Simulation summary

[r2SCAN+rVV10 with HSE06 band edges] R-3m NaN3(11-20) on P63/mmc WS2(0001): VBO (film relative to the substrate) = -0.266 eV, CBO (film relative to the substrate) = 3.47 eV
[r2SCAN+rVV10 with HSE06 band edges] lithium fluoride (100) on top of RbTmS2(0001) (remark: 4f levels left out): VBO (film relative to the substrate) = -7.21 eV, CBO (film relative to the substrate) = 1.46 eV
[r2SCAN+rVV10] Fm-3m LiF(100) on Fd-3m CoCr2O4(100): closest atomic contact across the interface = 1.98 Å, interface dipole = -1.04 eV
[r2SCAN+rVV10 with HSE06 band edges] titanium dioxide (101) (P4_2/mnm) on top of praseodymium bromide (10-10) (remark: 4f levels left out): VBO (film relative to the substrate) = -0.0577 eV, CBO (film relative to the substrate) = -0.993 eV
[DFT-r2SCAN] TaRe in Pm-3m: net spin moment = 0.00 Bohr magnetons per atom
[DFT-r2SCAN] YMgPt in P-62m, #189: calculated density = 8.04 g/cc, signed distance to the hull of all other phases (positive above) = 7 meV/atom, cohesive energy of the solid = 4.85 eV per atom, Fermi-level density of states = 0.78 per eV per atom
[r2SCAN+rVV10] 4H silicon carbide (10-10) with a gold(100) overlayer: closest atomic contact across the interface = 2.13 Å, interface dipole = 0.0136 eV
[r2SCAN+rVV10 with HSE06 band edges] hafnium silicate (101)–tungsten(110) interface: n-SBH = 2.94 eV
[DFT-r2SCAN] Ir3Ti/alumina (remark: a learned potential made the glass; this method failed a lab check: effective work function on HfO₂): effective work function = 4.66 eV
[r2SCAN+rVV10] potassium antimonide (0001) with a monoclinic molybdenum ditelluride (001) overlayer: closest atomic contact across the interface = 3.48 Å, interface dipole = 2.33 eV
[r2SCAN+rVV10] P63mc AlN(10-10) on Pnnm OsSb2(010): work of separation per unit area = 1.18 J m-2, closest atomic contact across the interface = 2.10 Å, interface dipole = -0.384 eV
[r2SCAN+rVV10 with HSE06 band edges] Fm-3m Ca(100) on Fm-3m CaSe(100) (remark: this method failed a lab check: a barrier's change between two metals on one substrate): n-SBH = 0.199 eV, p-SBH = 2.65 eV